Simulation summary

Within r²SCAN, the (100) surface of IrPdZnSn (space group I-4m2) (10.3 Å film) is found to have a density of electronic states g(E) within roughly 0.2 eV on either side of the Fermi level of 0.385 states/eV per atom.